- SrS2 (I4/mcm): DFT (r2SCAN) S NQCC (absolute value) 44.7 MHz, max. NQR freq. (S) 22.3 MHz
- Cl$_{4}$LaNa (C2/c): r²SCAN+rVV10 La NQCC (absolute value) 24.1 MHz, max. NQR freq. (La) 5.15 MHz
- BaCuMgTe$_{3}$ (Cmcm): r²SCAN+rVV10 Cu NQCC (absolute value) 4.83 MHz, max. NQR freq. (Cu) 2.42 MHz, EFG V$_{zz}$ (Mg) 0.26 ×10²¹ V/m², η$_{Q}$(Mg) 0.54, Mg NQCC (absolute value) 1.23 MHz, max. NQR freq. (Mg) 0.350 MHz
- BGa$_{3}$Ta$_{5}$ (P6$_{3}$/mcm): DFT (r2SCAN) B NQCC (absolute value) 0.574 MHz, max. NQR freq. (B) 0.287 MHz
- AuCl$_{2}$CsI$_{2}$ (P2$_{1}$/c): r²SCAN+rVV10 I NQCC (absolute value) 1432 MHz, max. NQR freq. (I) 428 MHz, EFG V$_{zz}$ (Cl) 27.9 ×10²¹ V/m², η$_{Q}$(Cl) 0.12, Cl NQCC (absolute value) 55.2 MHz, max. NQR freq. (Cl) 27.7 MHz
- NaNbS$_{6}$ (Cc): DFT (r2SCAN) Nb NQCC (absolute value) 26.4 MHz, max. NQR freq. (Nb) 4.19 MHz
- Cu$_{4}$GeZn$_{2}$ (Cmmm): DFT (r2SCAN) Ge NQCC (absolute value) 42.3 MHz, max. NQR freq. (Ge) 6.60 MHz
- Bi(HSeO3)(SeO3) (Cmc21): r²SCAN+rVV10 H NQCC (absolute value) 0.283 MHz, max. NQR freq. (H) 0.221 MHz
- CuFr$_{5}$O$_{2}$Te (P4/mmm): r²SCAN+rVV10 O NQCC (absolute value) 3.51 MHz, max. NQR freq. (O) 1.05 MHz, EFG V$_{zz}$ (Te) -0.162 ×10²¹ V/m², η$_{Q}$(Te) 0.00
- RbK2IF8 (I-4m2): DFT (r2SCAN) I NQCC (absolute value) 3.47 MHz, max. NQR freq. (I) 1.04 MHz, EFG V$_{zz}$ (F) 14.0 ×10²¹ V/m², η$_{Q}$(F) 0.04
- Cl$_{8}$CsHg$_{2}$V (P$\bar{1}$): r²SCAN+rVV10 V NQCC (absolute value) 8.94 MHz, max. NQR freq. (V) 1.87 MHz
- Co2Ga (I4/mmm): DFT (r2SCAN) Ga NQCC (absolute value) 14.4 MHz, max. NQR freq. (Ga) 7.22 MHz
- H$_{8}$MnN$_{4}$S$_{4}$Sb$_{2}$ (C2/c): r²SCAN+rVV10 Sb NQCC (absolute value) 339 MHz, max. NQR freq. (Sb) 97.9 MHz
- Bi$_{2}$NbZr$_{6}$ (P$\bar{6}$2m): DFT (r2SCAN) Bi NQCC (absolute value) 35.6 MHz, max. NQR freq. (Bi) 5.93 MHz
- Cs$_{2}$H$_{7}$KMg$_{2}$ (I4/mmm): DFT (r2SCAN) K NQCC (absolute value) 0.094 MHz, max. NQR freq. (K) 0.047 MHz, EFG V$_{zz}$ (Mg) -1.31 ×10²¹ V/m², η$_{Q}$(Mg) 0.00, Mg NQCC (absolute value) 6.32 MHz, max. NQR freq. (Mg) 1.90 MHz
- Cs$_{2}$HgO$_{2}$ (I4/mmm): r²SCAN+rVV10 O NQCC (absolute value) 8.76 MHz, max. NQR freq. (O) 2.63 MHz
- Cr$_{2}$GaSe$_{8}$V$_{2}$ (Imm2): DFT (r2SCAN) Cr NQCC (absolute value) 4.36 MHz, max. NQR freq. (Cr) 2.26 MHz, EFG V$_{zz}$ (V) 1.16 ×10²¹ V/m², η$_{Q}$(V) 0.27, V NQCC (absolute value) 1.46 MHz, max. NQR freq. (V) 0.311 MHz
- CrLuO$_{2}$ (P2/c): r²SCAN+U Cr NQCC (absolute value) 39.2 MHz, max. NQR freq. (Cr) 19.6 MHz, EFG V$_{zz}$ (O) 1.58 ×10²¹ V/m², η$_{Q}$(O) 0.03, O NQCC (absolute value) 0.979 MHz, max. NQR freq. (O) 0.294 MHz
- Au$_{4}$CaInSc$_{2}$ (R$\bar{3}$m): DFT (r2SCAN) Sc NQCC (absolute value) 13.4 MHz, max. NQR freq. (Sc) 2.88 MHz, EFG V$_{zz}$ (In) 0.67 ×10²¹ V/m², η$_{Q}$(In) 0.00, In NQCC (absolute value) 12.6 MHz, max. NQR freq. (In) 2.09 MHz
- AsGeRh$_{2}$ (Pmn2$_{1}$): DFT (r2SCAN) As NQCC (absolute value) 65.1 MHz, max. NQR freq. (As) 35.3 MHz
- CoGaMg$_{14}$ (Amm2): DFT (r2SCAN) Ga NQCC (absolute value) 3.96 MHz, max. NQR freq. (Ga) 2.27 MHz
- Br$_{6}$CoKSc (C2): r²SCAN+U+rVV10 Co NQCC (absolute value) 77.9 MHz, max. NQR freq. (Co) 16.6 MHz, EFG V$_{zz}$ (Sc) 0.045 ×10²¹ V/m², η$_{Q}$(Sc) 0.84, Sc NQCC (absolute value) 0.241 MHz, max. NQR freq. (Sc) 0.048 MHz
- NiSi$_{2}$Zr (Cmcm): DFT (r2SCAN) Ni NQCC (absolute value) 3.37 MHz, max. NQR freq. (Ni) 1.88 MHz
- AlCo$_{2}$Hf$_{2}$Ir$_{2}$Zn (P$\bar{4}$m2): DFT (r2SCAN) Zn NQCC (absolute value) 0.590 MHz, max. NQR freq. (Zn) 0.158 MHz, EFG V$_{zz}$ (Al) -0.08 ×10²¹ V/m², η$_{Q}$(Al) 0.81, Al NQCC (absolute value) 0.269 MHz, max. NQR freq. (Al) 0.073 MHz